Simulation summary

formula & method & remark & activation barrier from the adsorbed reactant [eV] \\
\hline
the reaction CF* → C* + F* on Rh(100) & rev-vdW-DF2 & this method missed its lab check & 0.97 \\